GGA-PBE predicts that Ta2PVO10 (space group Pm, #6) (remark: doubtful: it includes the strain energy of another functional's geometry) has an energy of formation of -2.33 eV per atom.

revPBE gives D019 Mg3Cd (remark: doubtful: it includes the strain energy of another functional's geometry) an energy of formation of -0.08 eV per atom. When it is measured, the formation enthalpy is -22.6 kJ/mol for Mg3Cd (DO19).

GGA-PBE predicts that CuInSn (space group P3m1, #156) has an energy of formation of 0.10 eV per atom.

GGA-PBEsol predicts that SnSi5C6 (space group P3m1, #156) has an energy of formation of 0.00 eV per atom.

PET-OMAD-S (machine-learned potential) gives Ga3AlN3As (space group P3m1) an energy of formation of -0.46 eV per atom.

GGA-PBE gives Zr3TiO6S2 (space group Pm) an energy of formation of -2.76 eV per atom.

MACE-MPA-0 (machine-learned potential) gives Cr2WHfN4 (space group P3m1, #156) an energy of formation of -0.58 eV per atom.

GGA-PBEsol predicts that PdCoSn2 (space group Pnnm, #58) has an energy of formation of -0.28 eV per atom.

GGA-PBE predicts that Cd4SSe3 (space group Pm, #6) has an energy of formation of -0.62 eV per atom.

MACE-MPA-0+D3(BJ) (machine-learned potential) gives LaLuS3 (space group P21/m, #11) an energy of formation of -2.19 eV per atom.

GGA-PBE predicts that Sr2TiHfO6 (space group P4/mmm, #123) (remark: doubtful: it includes the strain energy of another functional's geometry) has an energy of formation of -3.17 eV per atom.

LAK predicts that AuAlS2 (space group P-3m1) has an energy of formation of -0.52 eV per atom.

WC predicts that Ba2ZrPbO6 (space group P4/mmm, #123) has an energy of formation of -2.64 eV per atom.

LDA predicts that NbW2MoS8 (space group P3m1, #156) (remark: doubtful: it includes the strain energy of another functional's geometry) has an energy of formation of -1.08 eV per atom.

PBEsol+D3(BJ) gives CdHg2ZnTe4 (space group Pmm2, #25) (remark: doubtful: it includes the strain energy of another functional's geometry) an energy of formation of -0.16 eV per atom.

GGA-PBEsol predicts that RuSi (space group P63/mmc, #194) (remark: doubtful: it includes the strain energy of another functional's geometry) has an energy of formation of -0.41 eV per atom. In experiments on RuSi (phase not stated), the formation enthalpy is -67 kJ/mol, or -0.347 eV/atom (298 K).

r²SCAN predicts that AgCuBr2 (space group R-3m, #166) (remark: doubtful: it includes the strain energy of another functional's geometry) has an energy of formation of -0.39 eV per atom.

GGA-PBEsol gives CdZnGa4O8 (space group F-43m, #216) an energy of formation of -1.80 eV per atom.

GGA-PBE gives L12 Fe3Ni (remark: doubtful: it includes the strain energy of another functional's geometry) an energy of formation of 0.09 eV per atom.

SevenNet-l3i5 (machine-learned potential) gives Pb4ZrO6 (space group R-3c, #167) an energy of formation of -1.54 eV per atom.

LDA gives Ti2HgC2 (space group P4mm) an energy of formation of 0.04 eV per atom.

GGA-PBE gives GeBi2Te4 (space group I-4m2, #119) an energy of formation of -0.06 eV per atom. Measurements on GeBi2Te4 (R-3m) find a formation enthalpy of -0.169 eV/atom.

GGA-PBE gives Ga4P3N (space group P-43m, #215) an energy of formation of -0.29 eV per atom.

PBE+U gives CaLaFe3O7 (space group Cmm2, #35) an energy of formation of -2.41 eV per atom.